Simulation summary

Sb on the S site in 3R-MoS2 in R3m, rhombohedral (site 3a, first coordination shell 3 × Mo, average site–Mo distance 2.40 Å) was studied in DD-RSH-CAM (remark: this method missed its lab check), where its highest stable charge equals 0.00 e and its lowest stable charge equals -1 e. the P21/c monoclinic phase of ZrO2 with Ti dopants occupying 3.12% of cation sites (unstressed, disorder represented by a single Zr31TiO64 quasirandom cell) was studied in r2SCAN+rVV10 (remark: not checked against measurements), where its energy relative to the polar Pca21 phase equals -35.5 meV per formula unit. Within rev-vdW-DF2, C2H5* → CH3CH* + H* on the Sc/Si-terminated ScSi(010) surface (lattice constants c < a < b) (remark: this method missed its lab check) is found to have an activation barrier from the adsorbed reactant of 1.65 eV. the gas-phase ligand exchange MoF6 + SiH(CH3)3 → MoHF5 + SiF(CH3)3 was studied in ωB97M-V//ωB97X-D3(BJ), where its Eckart tunneling factor at the highest transition state (100 °C) equals 1, its Eckart tunneling factor at the highest transition state (200 °C) equals 1, its Eckart tunneling factor at the highest transition state (300 °C) equals 1 and its Eckart tunneling factor at the highest transition state (400 °C) equals 1. Within hybrid DFT (HSE06), the S interstitial in cubic diamond (C) (most stable configuration on the diffusion path) (remark: the same calculation in r2SCAN missed its lab check) is found to have a lowest principal value of the elastic dipole (positive if it expands the crystal) (charge 0) of 24.0 eV, a middle principal value of the elastic dipole (positive if it expands the crystal) (charge 0) of 34.2 eV and a highest principal value of the elastic dipole (positive if it expands the crystal) (charge 0) of 88.6 eV. Within PBEsol on r2SCAN geometries, calcium on a gallium site at an I2-type (0001) stacking fault in GaN in P6_3mc, hexagonal (charge state -1) (remark: not checked against measurements) is found to have a segregation energy (on the site nearest the fault plane, negative if bound, from the side of the polar fault on which the guest's energy is lower) of 0.239 eV and a segregation energy (on the lowest site near the fault, negative if bound, from the side of the polar fault on which the guest's energy is lower) of 0.163 eV. The reaction Mo(C6H6)2 → Mo(C6H6)* + C6H6 at a full inhibitor layer of acetic acid (bound by AcOH + OH* → C2H3O2* + H2O; 5.4 per nm²), less one molecule per cell, on amorphous Al2O3 with 7.2 OH per nm² (1.11 nm² cell, gas at 10 Pa) was studied in transition-state theory on rev-vdW-DF2//r2SCAN+rVV10 (remark: not checked against measurements; a lower path may exist; a structure isn't fully relaxed; an unconfirmed saddle; one patch of a glass that a learned potential made; the reference layer relaxed to a lower form; the separated products may be too high; the slab has a lower form; with estimated vibrations), where its log10 of the net rate per site in s⁻¹, ignoring competing reactions (150 °C) equals -23.1, its log10 of the net rate per site in s⁻¹, ignoring competing reactions (250 °C) equals -18.1 and its log10 of the net rate per site in s⁻¹, ignoring competing reactions (350 °C) equals -14.6. Within HSE06 on r2SCAN geometries, an O atom (bonded to 1 In, 1 Ga and 1 Zn; 2.92 Å from the defect) at an O vacancy holding one H (charge +1; as H on metal; the missing O was bonded to 3 In and 1 Zn; nearest metals Zn at 1.8 Å, In at 2.2 Å, In at 2.4 Å, In at 2.6 Å and In at 3.2 Å) in amorphous mixed oxide of indium, gallium and zinc in the atomic proportions 2:1:2 (remark: such values missed their lab check; a learned potential made the glass) is found to have a quadrupole coupling C_Q of ¹⁷O of -3.61 MHz. Within transition-state theory on HSE06-D3(BJ)//r2SCAN+rVV10, the reaction C2H5O* + H2 → EtOH + H* at a full inhibitor layer of ethanol (bound by EtOH + OH* → C2H5O* + H2O; 3.4 per nm²) on amorphous SiO2 with 4.1×10¹⁴ OH/cm² (10 Pa gas pressure, 1.45 nm² cell) (remark: r2SCAN+rVV10 missed its lab check on layers' densities and losses; one patch of a glass that a learned potential made; the slab has a lower form) is found to have a Arrhenius activation energy of desorption of the gaseous product (250 °C) of 0.34 eV and a log10 of the rate constant of desorption of the gaseous product in s⁻¹ (250 °C) of 12.7. Within PBEsol ΔSCF on r2SCAN+rVV10 geometries, a Cl atom (bonded to 3 Mo of the surface; one of 3 alike) of the adsorbed product of the step TiCl2* → TiCl* + Cl* (earlier: TiCl4 dissociates at its bond to Cl, then the fragment gives Cl to the face) on bare Mo(110) (coverage 0.89 per nm²) (remark: not checked against measurements; the product may have lower forms) is found to have a core-level Cl 2p3/2 binding-energy shift (relative to Cl bonded to Ti in gaseous TiCl4, after adding the adsorbate-free surface's work function) of -1.87 eV. Within r2SCAN+rVV10, a gain peak (mostly the symmetric C-H stretch of CH3 bonded to Si; the higher in wavenumber of 2 such) in the infrared difference spectrum (after less before, reacting groups only, field normal to the surface, 20 cm-1 line width) of the step O-H* + SiMe3(NMe2) → O-SiMe3* + HNMe2 on hydroxylated bixbyite In2O3(111) surface with 3.4 bridging OH/nm² (1.8 nm² per periodic cell) (remark: such values missed their lab check in r2SCAN+rVV10; noisy force constants; the product may have lower forms) is found to have a harmonic wavenumber of 2999 cm-1. gaseous PEt (name: ethylphosphorus) was studied in binary-encounter-Bethe (BEB) theory on Hartree-Fock orbitals with an ωB97M-V threshold (remark: not checked against measurements), where its electron-impact ionization rate coefficient (Maxwellian electrons, kT = 2 eV) equals 4.6e-16 m³/s, its electron-impact ionization rate coefficient (Maxwellian electrons, kT = 3 eV) equals 3e-15 m³/s, its electron-impact ionization rate coefficient (Maxwellian electrons, kT = 5 eV) equals 1.6e-14 m³/s and its electron-impact ionization rate coefficient (Maxwellian electrons, kT = 10 eV) equals 7.4e-14 m³/s.